Computed values

mBEEF predicts that a neutral Cd vacancy (VCd) (site 2 of 3) in Cd3Ga2GeO8 (Cm, #8) (28-atom supercell) has a total spin magnetic moment of the cell of 2 μ_B and a maximum local spin moment of 0.632 μ_B.
TASK predicts that Y substituting for W (site 2 of 2) in monoclinic WO3 (P21/c) (1 in 8) has a total spin magnetic moment of the cell of 3 μ_B and a maximum local spin moment of 0.630 μ_B.
GGA-PBEsol gives a neutral Li interstitial (Li_{i}) in Ba2MgF6 (P-3m1, #164) (27-atom supercell) (remark: doubtful) a total spin magnetic moment of the cell of 0.124 μ_B and a maximum local spin moment of 0.006 μ_B.
GGA-PBEsol predicts that an As-for-Te substitution (AsTe) in Cs6OTe2 (Fm-3m, #225) (with 12.5% arsenic) has a total spin magnetic moment of the cell of 1 μ_B and a maximum local spin moment of 0.752 μ_B.
r2SCAN meta-GGA predicts that an Y-for-Sr substitution (YSr) in SrCuTeF (P4/nmm, #129) (with 25% yttrium) has a total spin magnetic moment of the cell of 1 μ_B and a maximum local spin moment of 0.204 μ_B.
r²SCAN+rVV10 gives an As-for-Ge substitution (AsGe) in L12 Fe3Ge (substituted fraction x = 1/8) (remark: doubtful) a total spin magnetic moment of the cell of 62.85 μ_B.
GGA-PBEsol gives a Ni-for-Au substitution (NiAu) (14-fold site) in Ca4Au3Sb (I4/mmm, #139) (substituted fraction x = 1/12) (remark: doubtful) a total spin magnetic moment of the cell of 0.248 μ_B.
HLE16 gives Ga substituting for Si in Cu2SiO3 (Cmc21) (1 in 6) a total spin magnetic moment of the cell of 1 μ_B and a maximum local spin moment of 0.103 μ_B.